First-principles data

Crystal, Symmetry, Case, experiment, Theory, Remark, Result
kotoite-type Mg3(BO3)2, -, "ion: Cu, by: interstitial, directions: 1", -, "r2SCAN (on a learned potential's structures, which DFT didn't relax again where its forces were small, with any size correction from that potential's own relaxations)", -, Cu interstitial migration barrier 1.27 eV
"SnO, doped with 10^18.75 cm⁻³ K, grown at 300 °C with anion share 1", -, -, -, VASP (PBEsol), "in holes, at the solubility limit", log₁₀(doping limit/cm⁻³) 19.35
K2WO4, "C2/m, no. 12", -, -, DFT-HSE06, -, theoretical min. direct gap 6.40 eV
LuYTi4Si2, "Amm2, no. 38", -, -, DFT-r2SCAN, -, volume per atom 19 Å3/atom
RePt, "Pmma, no. 51", (001) slab, -, DFT-PBE, -, surface energy 2.2 J m-2
"SiC: 4H-SiC with 1 O added, and 2 C and 1 Si removed, in charge state +2, structure 47796c", -, -, -, our DFT code (PBEsol), -, E − E_start -2.82 eV
WO3, "P6mm, no. 183", -, "WO3 (phase not stated): band gap = 2.8 eV (indirect, approximate)", DFT-HSE06, -, theoretical band gap 3.8 eV
Ni3Ag2Ge, "P-1, no. 2", -, -, DFT-r2SCAN, -, magnetization M 0.0 Bohr magnetons per atom
Au3InBi, "P-3m1, no. 164", -, -, r2SCAN+rVV10, -, magnetization M 0.0 Bohr magnetons per atom
"CdTe, doped with 10^17 cm⁻³ Na, grown at 700 °C with anion share 0.1", -, -, -, VASP (PBEsol), -, log10 of the hole concentration in cm⁻³ 14.61; acceptor ionisation energy 0.0498 eV; log₁₀ of the charge carried by compensating defects in e per cm³ 17; supersaturation of the dopant -0.642 eV
HfAs, P-6m2, (10-11) surface, -, r2SCAN+rVV10, -, surface energy 1.6 J m-2
SnS2Cl2, "P21/c, no. 14", (100) slab, -, "HSE06, with the vacuum from r2SCAN+rVV10", -, HSE06 E_vac − E_VBM at the most stable surface 7.67 eV; E_vac − EC (HSE06) 5.18 eV